Calculations on a sheet of PbHfNP with DFT-LDA yield a calculated band gap of 0.00 eV.

Calculations on Ni4GeSi (space group Pmmn) with DFT (PBE) yield a calculated band gap of 0.00 eV.